Simulation summary

| crystal | symmetry | system | functional | remark | result |
|---|---|---|---|---|---|
| trigonal GeSi₂ | P-3m1 | at 1 GPa | GFN1-xTB (tight binding) | - | calculated band gap 0.42 eV |
| tetragonal Cr₅V₃ | P4/mmm | - | PET-OMat-S (machine-learned potential) | - | elastic constant C44 47.47 GPa; Poisson's ratio (Hill average) 0.352; longitudinal speed of sound in a polycrystal 6.609 km/s; transverse speed of sound in a polycrystal 3.155 km/s; elastic Debye temperature 459.7 K |
| ZrTiPd | P4/nmm | - | PBEsol+SOC | - | density of states within about 0.2 eV of the Fermi level 0.879 states/eV per atom |
| tetragonal NbTiLa₂Ge₂ | P-4m2 | - | PET-OMat-S (machine-learned potential) | without LO-TO splitting | highest zone-center phonon frequency 248 cm-1 |